{"formula": "NH2/Pt(111)", "xc": "RPBE//rev-vdW-DF2", "remark": "the same calculation in rev-vdW-DF2 missed its lab check", "formation energy with NH3(g) and H2(g) as reference states [eV]": 0.44}
{"formula": "Ru(cyclo[CCHCHCHCHCH])(chd) adsorbed on Ru(10-15)", "case": "chd: 1,3-cyclohexadiene", "xc": "r2SCAN+rVV10//rev-vdW-DF2", "remark": "the same calculation in rev-vdW-DF2 missed its lab check", "formation energy with Ru(s), CH4(g) and H2(g) as reference states [eV]": 9.45}
{"formula": "CH3N(C)CH2CNCH2/Ni(111)", "xc": "r2SCAN+rVV10//rev-vdW-DF2", "remark": "the same calculation in rev-vdW-DF2 missed its lab check", "formation energy referenced to gas-phase CH4, NH3 and H2 [eV]": 6.90}
{"formula": "cyclo[CCCH(O)CCHCH] adsorbed on Mo(111)", "xc": "r2SCAN+rVV10//rev-vdW-DF2", "remark": "the same calculation in rev-vdW-DF2 missed its lab check", "formation energy referenced to gas-phase H2O, CH4 and H2 [eV]": 6.94}